Simulation summary

a-HfO2 (F coverage: 6.7 nm⁻²), reaction Ru(tmm)(CO)3 → Ru(tmm)(CO)2* + CO (Ru(tmm)(CO)3 = tricarbonyl(trimethylenemethane)ruthenium) at a full inhibitor layer of aniline (bound by aniline → aniline*; 3.3 per nm²), lateral cell area: 1.19 nm² / HSE06-D3(BJ)//r²SCAN+rVV10 (remark: not checked against measurements; from a constrained structure, not a true saddle; one patch of a glass that a learned potential made; the slab has a lower form) / apparent activation energy relative to the separated reactants 1.97 eV / Ea from the adsorbed state 2.59 eV / increase in TS energy caused by the inhibitor, relative to the uninhibited surface, each at its best site 1.19 eV
a-SiO2 slab with 4.1 surface OH per nm², reaction O-H* + AlHMe2 → O-AlHMe* + CH4 (AlHMe2 = hydridodimethylaluminium), lateral cell area: 1.45 nm² / r²SCAN+rVV10 (remark: not checked against measurements; one patch of a glass that a learned potential made; the slab has a lower form) / ΔE_rxn (separated reactants → separated products) -2.87 eV
bare TiN(100), reaction [C3H7O]* + Ru(tmm)(CO)3 → [C3H7O]Ru(tmm)(CO)2* + CO (Ru(tmm)(CO)3 = tricarbonyl(trimethylenemethane)ruthenium) at a full inhibitor layer of isopropanol (bound by iPrOH → C3H7O* + ½ H2; 5.0 per nm²), less one molecule per cell,, 1.78 nm² cell / optB88-vdW//r²SCAN+rVV10 (remark: not checked against measurements; from a constrained structure, not a true saddle; its electronic state is in doubt; other bonds change too) / Ea from the adsorbed state 3.80 eV
clean W(110) surface, reaction [C4H9S]* + Hf(NMe2)4 → NMe2* + [C4H9S]Hf(NMe2)3 (Hf(NMe2)4 = tetrakis(dimethylamido)hafnium) at a full inhibitor layer of butanethiol (bound by BuSH → C4H9S* + ½ H2; 6.1 per nm²), less one molecule per cell,, lateral cell area 1.48 nm², under 10 Pa of gas / transition-state theory on r²SCAN+rVV10 (remark: not checked against measurements; from a constrained structure, not a true saddle; the final products' energy is unknown; the reference layer relaxed to a lower form; with estimated vibrations) / base-10 logarithm of the per-site net rate in s⁻¹ at 150 °C, assuming no competing reactions -60.1 / base-10 logarithm of the per-site net rate in s⁻¹ at 250 °C, assuming no competing reactions -49.9 / base-10 logarithm of the per-site net rate in s⁻¹ at 350 °C, assuming no competing reactions -43.0
clean Cu(111) surface, H2O adsorbed on a full inhibitor layer of CF3COOH (bound by CF3COOH → C2O2F3* + ½ H2; 6.1 per nm²), lateral cell area: 1.48 nm² / transition-state theory on rev-vdW-DF2//r²SCAN+rVV10 (remark: r2SCAN+rVV10 missed its lab check on layers' densities and losses; includes a rearrangement of the surface) / Arrhenius activation energy for molecular desorption (250 °C) 0.61 eV / decadic logarithm of the molecular desorption rate constant in s⁻¹ at 150 °C 9.5 / decadic logarithm of the molecular desorption rate constant in s⁻¹ at 250 °C 10.9 / decadic logarithm of the molecular desorption rate constant in s⁻¹ at 350 °C 11.9 / decadic logarithm of the molecular desorption rate constant in s⁻¹ at 450 °C 12.5
clean Ru(0001) surface, bis(cyclopentadienyl)cobalt adsorbed on a full inhibitor layer of (dimethylamino)trimethylsilane (bound by SiMe3(NMe2) → SiC5H14N* + ½ H2; 1.9 per nm²), lateral cell area: 1.57 nm² / transition-state theory on r²SCAN+rVV10 (remark: not checked against measurements; with estimated vibrations) / Arrhenius activation energy for molecular desorption (250 °C) 0.52 eV / log10(A_des / s⁻¹) for molecular desorption at 250 °C 16.5 / decadic logarithm of the molecular desorption rate constant in s⁻¹ at 150 °C 10.2 / decadic logarithm of the molecular desorption rate constant in s⁻¹ at 250 °C 11.4 / decadic logarithm of the molecular desorption rate constant in s⁻¹ at 350 °C 12.2
bare Pt(111), reaction C6H15O3Si* + H2 → Si(nPr)(OMe)3 + H* at a full inhibitor layer of trimethoxy(propyl)silane (bound by Si(nPr)(OMe)3 → SiC6H15O3* + ½ H2; 1.8 per nm²), 1.67 nm² cell / RPBE//r²SCAN+rVV10 (remark: r2SCAN+rVV10 missed its lab check on layers' densities and losses; the saddle may be that of another motion) / Ea from the adsorbed state 0.15 eV / apparent activation energy relative to the separated reactants 0.57 eV / largest barrier from any local minimum along the path 0.56 eV
bare cubic TaN(100), distorted, reaction SiMe2(NMe2)2 → C6H17N2Si* + H* (by C-H scission, with the H going to the surface's N; SiMe2(NMe2)2 = bis(dimethylamino)dimethylsilane), lateral cell area 1.54 nm², under 10 Pa of gas / transition-state theory on rev-vdW-DF2//r²SCAN+rVV10 (remark: this method missed its lab check on sticking probabilities; a structure isn't fully relaxed; its electronic state is in doubt; the ideal slab's distortion is peculiar to this cell; the product can fall back, so it assumes a further step that takes 1 s; with estimated vibrations) / base-10 logarithm of the per-site net rate in s⁻¹ at 150 °C, assuming no competing reactions -2.6 / base-10 logarithm of the per-site net rate in s⁻¹ at 250 °C, assuming no competing reactions -1.9 / base-10 logarithm of the per-site net rate in s⁻¹ at 350 °C, assuming no competing reactions -3.4 / base-10 logarithm of the per-site net rate in s⁻¹ at 450 °C, assuming no competing reactions -5.2
(2×1) oxygen-covered Mo(110) surface (½ ML in threefold sites), HfCl4 adsorbed on a full inhibitor layer of butanethiol (bound by BuSH → C4H9S* + ½ H2; 5.0 per nm²), lateral cell area 1.82 nm², under 10 Pa of gas / transition-state theory on optB88-vdW//r²SCAN+rVV10 (remark: not checked against measurements; with estimated vibrations) / log₁₀ of the equilibrium fractional surface coverage of the undissociated molecule at 250 °C, reactions excluded -7.3
a-Al2O3 (F coverage: 7.2 nm⁻²), tetrakis(ethylmethylamido)hafnium adsorbed, lateral cell area: 2.22 nm² / rev-vdW-DF2//r²SCAN+rVV10 (remark: not checked against measurements; includes a rearrangement of the surface; one patch of a glass that a learned potential made; the slab has a lower form) / adsorption energy of the intact molecule, negative when bound -2.65 eV
AlN(0001), with NH2 on three in four of the top Al atoms and NH3 on the rest, carrying the product of N-H* + Ru(EtCp)(NC4H4) → N-Ru(EtCp)* + pyrrole, H2 adsorbed, lateral cell area 1.00 nm², under 10 Pa of gas / transition-state theory on rev-vdW-DF2//r²SCAN+rVV10 (remark: not checked against measurements; the polar slab has an unscreened field; the precursor's own reaction is doubtful) / log₁₀ of the equilibrium fractional surface coverage of the undissociated molecule at 250 °C, reactions excluded -7.4
clean (111) face of CoSi2 exposing a Si-Co-Si triple layer, RuO4 adsorbed, lateral cell area 1.10 nm², under 10 Pa of gas / transition-state theory on rev-vdW-DF2//r²SCAN+rVV10 (remark: not checked against measurements) / log₁₀ of the equilibrium fractional surface coverage of the undissociated molecule at 250 °C, reactions excluded 0.0